Calculations on Sr2RhO2S2 [Imm2] (+1% biaxial strain in the (001) plane) with PBE yield a longest Sr–neighbour distance in the first coordination sphere of 3.444 Å and an out-of-plane strain ε⊥ for the (001) orientation of -0.638 %.
Calculations on Sr3Ge2As4 [P21/c] (-2% biaxial strain in the (001) plane) with PBEsol yield a longest Sr–neighbour distance in the first coordination sphere of 3.583 Å and an out-of-plane strain ε⊥ for the (001) orientation of 1.684 %.
With PBE, we obtain for Sr2PbTiO6 [P4mm] (under +3% shear between [110] and [001]) (remark: doubtful: the result may have an error that comes from the set-up or the analysis) a longest Sr–neighbour distance in the first coordination sphere of 2.929 Å.
Calculations on Sr2ZnTeO6 [C2/m] (-0.75% biaxial strain parallel to (001)) with PBEsol yield a longest Sr–neighbour distance in the first coordination sphere of 2.608 Å and an out-of-plane strain ε⊥ for the (001) orientation of 0.592 %.
Calculations on Sr10Ge3Si3 [F222] (+1.5% biaxial strain parallel to (100)) with PBEsol yield a longest Sr–neighbour distance in the first coordination sphere of 3.460 Å and an out-of-plane strain ε⊥ for the (100) orientation of -0.651 %.
With r2SCAN, we obtain for Sr2HfTiO6 [Amm2] (uniaxial [100] strain of -2.4%) a longest Sr–neighbour distance in the first coordination sphere of 3.136 Å and an average strain perpendicular to the loading direction of 0.746 %.
Calculations on BaSrRu2O6 [Amm2] (-2.4% biaxial strain parallel to (001)) with PBEsol yield a longest Sr–neighbour distance in the first coordination sphere of 2.553 Å and an out-of-plane strain ε⊥ for the (001) orientation of 2.513 %.
With r2SCAN, we obtain for Ba3SrMo4O16 [P1] (-0.75% biaxial strain parallel to (010)) a longest Sr–neighbour distance in the first coordination sphere of 2.719 Å and an out-of-plane strain ε⊥ for the (010) orientation of 0.706 %.
Calculations on BaSrTi2O6 [Amm2] (+2% biaxial strain in the (001) plane) with PBEsol yield a longest Sr–neighbour distance in the first coordination sphere of 2.878 Å and an out-of-plane strain ε⊥ for the (001) orientation of -1.049 %.
With PBEsol, we obtain for SrFePt [Imma] (uniaxial [100] strain of -1.2%) a longest Sr–neighbour distance in the first coordination sphere of 3.426 Å and an average strain perpendicular to the loading direction of 0.398 %.
With r2SCAN, we obtain for Ba2SrTi3O9 [Cm] (+0.5% biaxial strain parallel to (001)) a longest Sr–neighbour distance in the first coordination sphere of 2.955 Å.
Calculations on Ba3SrSn4O12 [Pmm2] with PBEsol yield a longest Sr–neighbour distance in the first coordination sphere of 3.225 Å.